DFT results

| formula | symmetry | case | functional | remark | result |
|---|---|---|---|---|---|
| Na₂CN₂ | C2/m | - | HSE06+BSE | - | EB of the lowest-lying direct exciton 1.289 eV; index of refraction at 589 nm (excitons included) 1.826 |
| LiRhS2 | P-3m1 | +4.5% shear strain between [0001] and [1-100] | PBEsol+DMFT | - | maximum PM-phase persistent d-shell moment 0.000 μ_B; max. instantaneous d moment 1.160 μ_B |
| InCu₂Rh₃ | P4/mmm | - | DFT (r2SCAN) | - | magnetization M 0.29 Bohr magnetons per atom |
| CdCN₂ | R3̄m | biaxial ε∥ = -0.5%, (0001) plane | MN12-SX | - | calculated energy gap 3.33 eV |
| InAgAu₂ | I4̄m2 | - | BLYP | doubtful: it includes the strain energy of another functional's geometry | enthalpy of formation -0.02 eV atom⁻¹ |
| In₃Sc₂YTeS₅ | Cm | - | hybrid DFT (HSE06) | - | average electron effective mass 0.69 m_0 |
| Al₃Ni | C2/m | - | MEAM (force field) | doubtful: it relaxed to a cell whose proportions differ from the given one's by over 8% | frequency of the lowest Γ-point optical mode (negative values denote imaginary frequencies) 157.1 cm-1 |
| InGa₃PBi₃ | P3m1 | - | hybrid DFT (HSE06) | - | frequency of the lowest Γ-point optical mode (negative values denote imaginary frequencies) 23.88 cm-1 |